Calculated properties

Calculations on CsRbAg6Te4 (C2/m) with MACE-MPA-0 (machine-learned potential) yield a Voigt–Reuss–Hill shear modulus of 6.36 GPa, a VRH Young's modulus of 16.20 GPa, a highest zone-center phonon frequency of the computed cell of 221.9 1/cm, an excess enthalpy over a mechanical mixture of P-3m1 RbAg3Te2 and P-3m1 CsAg3Te2 of -0.016 meV atom⁻¹, a Hill-averaged Poisson ratio of 0.275 and a v_L (polycrystal) of 2.054 km s⁻¹.

With GFN1-xTB (tight binding), we obtain for Al6SbPAs4 (Cm) a Voigt–Reuss–Hill shear modulus of 28.15 GPa, a VRH Young's modulus of 74.28 GPa, a highest zone-center phonon frequency of the computed cell of 408.1 1/cm, a Hill-averaged Poisson ratio of 0.320, a hardness (Vickers, empirical estimate) of 4.250 GPa and a v_L (polycrystal) of 5.254 km s⁻¹.

Calculations on Na2ZnPH (P2_1/m) with PET-MAD-S 1.6 (machine-learned potential) yield a Voigt–Reuss–Hill shear modulus of 23.69 GPa, a VRH Young's modulus of 58.06 GPa, a Hill-averaged Poisson ratio of 0.226, a v_L (polycrystal) of 4.874 km s⁻¹, a speed of sound (shear waves, polycrystal) of 2.902 km s⁻¹ and a θ_D from the mean sound velocity of 372.5 K.

Calculations on Hf7TiTa4Fe4 (C2/m) with MACE-MPA-0 (machine-learned potential) yield a Voigt–Reuss–Hill shear modulus of 39.55 GPa, a VRH Young's modulus of 108.7 GPa, a highest zone-center phonon frequency of the computed cell of 180.9 1/cm, an excess enthalpy over a mechanical mixture of I4/mmm Ti2TaFe and I4/mmm Hf2TaFe of 6.372 meV atom⁻¹, a Hill-averaged Poisson ratio of 0.374 and a v_L (polycrystal) of 3.841 km s⁻¹.